Simulation summary

With GGA-PBEsol, we obtain for the tetragonal PtNi2Ga(100) surface (I-4m2) (5.6 Å thin film) a surface energy of 2.11 J/m2. With GGA-PBEsol, we obtain for the cubic PuTe(110) surface (Fm-3m) (10.9 Å thin film) a surface energy of 0.95 J/m2. With PET-OMAD-S (machine-learned potential), we obtain for the hexagonal BaAu5(10-10) surface (P6/mmm) (4.0 Å thin film) a surface energy of 1.12 J/m2. With GGA-PBEsol, we obtain for the orthorhombic LuCuO3(100) surface (Pnma) (9.1 Å thin film) a surface energy of 1.12 J/m2. With HSEsol, we obtain for the monoclinic SrYAgSe3(100) surface (P21/m) (8.0 Å thin film) (remark: doubtful: it includes the strain energy of another functional's geometry) a surface energy of 0.80 J/m2. Calculations on the (101) surface of CsCo2P2 (I4/mmm) (14.1 Å film) with LDA (remark: doubtful: it includes the strain energy of another functional's geometry) yield a surface energy of 1.21 J/m2. With EAM (force field), we obtain for the rhombohedral Fe2Co3(10-11) surface (R-3m) (8.5 Å thin film) (remark: not the ground state) a surface energy of 2.00 J/m2. Calculations on the (101) surface of Cr2CoB2 (P4/mbm) (7.8 Å film) with SevenNet-l3i5 (machine-learned potential) yield a surface energy of 3.79 J/m2. Calculations on the rhombohedral Ag6Al(11-20) surface (R-3) (7.6 Å thin film) with HSE (remark: doubtful: it includes the strain energy of another functional's geometry) yield a surface energy of 0.96 J/m2. With r²SCAN+SOC, we obtain for the tetragonal TaPt(101) surface (P4/mmm) (18.4 Å thin film) a surface energy of 2.42 J/m2. With LDA, we obtain for the (100) surface of Li2BaSiTe4 (I-42m) (15.0 Å film) (remark: doubtful: it includes the strain energy of another functional's geometry) a surface energy of 0.41 J/m2. With PET-OMat-S (machine-learned potential), we obtain for the monoclinic In3Se4(110) surface (C2/m) (11.4 Å thin film) a surface energy of 0.12 J/m2. Calculations on the orthorhombic ZnGaNO(010) surface (Pmc21) (16.7 Å thin film) with r²SCAN yield a surface energy of 1.53 J/m2. With r²SCAN, we obtain for the tetragonal Hf2CrSi2(100) surface (P4/mbm) (9.6 Å thin film) (remark: doubtful: it includes the strain energy of another functional's geometry) a surface energy of 2.21 J/m2. With HSE12s+SOC, we obtain for the (110) surface of alpha-Rb2Te (Pnma) (9.4 Å film) (remark: doubtful: it includes the strain energy of another functional's geometry) a surface energy of 0.17 J/m2. Calculations on the (11-20) surface of Mg2Pd4AuBi (R-3m) (6.8 Å film) with AM05 (remark: doubtful: it includes the strain energy of another functional's geometry) yield a surface energy of 1.10 J/m2. With MACE-MPA-0 (machine-learned potential), we obtain for the (11-20) surface of SrTa2O6 (P-31m) (7.9 Å film) a surface energy of 0.89 J/m2. With PET-MAD-S 1.6 (machine-learned potential), we obtain for the orthorhombic ordered Cd0.6Zn0.4S0.6Se0.4(100) surface (Imm2) (4.0 Å thin film) a surface energy of 0.36 J/m2. Calculations on the orthorhombic BiAlO3(001) surface (Pcca) (4.9 Å thin film) with HSE yield a surface energy of 1.02 J/m2. With PET-OMat-S (machine-learned potential), we obtain for the (100) surface of HfGe2 (Cmcm) (7.6 Å film) a surface energy of 1.47 J/m2. With HISS, we obtain for the orthorhombic NbPtSi(010) surface (Pnma) (9.5 Å thin film) (remark: doubtful: it includes the strain energy of another functional's geometry) a surface energy of 2.65 J/m2. Calculations on the monoclinic Fe5Ni(010) surface (C2/m) (10.9 Å thin film) with MACE-MPA-0 (machine-learned potential) (remark: not the ground state) yield a surface energy of 2.36 J/m2. Calculations on the tetragonal WRu3(100) surface (I4/mmm) (3.8 Å thin film) with GGA-PBEsol yield a surface energy of 3.40 J/m2. Calculations on the tetragonal CoNi5Cu4(110) surface (P4/mmm) (7.0 Å thin film) with r²SCAN yield a surface energy of 2.21 J/m2. Calculations on the monoclinic CSi7(100) surface (C2/m) (11.2 Å thin film) with MS-B86bl (remark: doubtful: it includes the strain energy of another functional's geometry) yield a surface energy of -0.63 J/m2. Calculations on the rhombohedral InAu3Sn3(0001) surface (R-3) (11.9 Å thin film) with HSE (remark: doubtful: it includes the strain energy of another functional's geometry) yield a surface energy of 0.33 J/m2. Calculations on the (010) surface of Sc5HfZn6 (Cmmm) (20.9 Å film) with HSE (remark: doubtful: it includes the strain energy of another functional's geometry) yield a surface energy of 1.50 J/m2. Calculations on the (110) surface of Ta4Nb4Mo (I4/mmm) (13.8 Å film) with PET-OMAD-S (machine-learned potential) yield a surface energy of 2.23 J/m2. With SevenNet-l3i5 (machine-learned potential), we obtain for the tetragonal Ba2VO4(001) surface (I4/mmm) (6.6 Å thin film) a surface energy of 0.22 J/m2. Calculations on the rhombohedral CaIrO3(0001) surface (R-3) (14.5 Å thin film) with optB88-vdW (remark: doubtful: it includes the strain energy of another functional's geometry) yield a surface energy of 0.95 J/m2. Calculations on the monoclinic YScO4(010) surface (Cm) (3.5 Å thin film) with vdW-DF3-opt1 (remark: doubtful: it includes the strain energy of another functional's geometry) yield a surface energy of 1.35 J/m2. With GGA-PBEsol, we obtain for the trigonal ordered Ga0.75Al0.25P0.25As0.75(11-20) surface (P3m1) (9.9 Å thin film) a surface energy of 0.66 J/m2.